Simulation summary

At the DFT (r2SCAN) level, GaAlPAs (Pmm2, orthorhombic) shows an a-axis length of 3.936 Å, a lattice parameter b of 3.936 Å and a length of lattice vector c of 5.564 Å.
According to DFT (PBEsol), NpRh3 (R-3m) has a c13 of 173.2 GPa, a c33 of 341.9 GPa, a c44 of 77.25 GPa, a largest local magnetic moment (spin contribution) of 2.140 Bohr magnetons, a Poisson's ratio from the Hill-averaged bulk and shear moduli of 0.344 and a polycrystalline P-wave velocity of 4.790 km/s.
At the N12 level, an intermetallic NbAu2Ag(11-20) slab (R3m, rhombohedral) (t_film = 8.7 Å) (remark: doubtful: it includes the strain energy of another functional's geometry) shows a γ_surf of 1.39 J/m2.
According to WC, the Be_Sn defect in tin(IV) sulfide (I4_1/amd, tetragonal) (1/8 substitution) (remark: doubtful: it includes the strain energy of another functional's geometry) has a substitutional energy of 1.44 eV.
According to PET-MAD-S 1.6 (machine-learned potential), the (010) surface of SrAuGa2Sn (Imm2) (9.3 Å film) has a γ_surf of 0.71 J/m2.
At the DFT (PBEsol) level, the As_Se defect in Ba2RuO2Se2 (C2/m, monoclinic) (x_As = 25%) shows a total spin magnetic moment of the cell of 3 Bohr magnetons and a largest local magnetic moment (spin contribution) of 1.038 Bohr magnetons.
At the DFT-LDA level, the (100) surface of RbCaCl3 (P4/mbm) (11.1 Å film) shows an E_vac − E_CBM of 2.69 eV.
At the PET-OMAD-S (machine-learned potential) level, intermetallic V5Au (P2/m, monoclinic) shows a bulk elastic modulus of 189 GPa.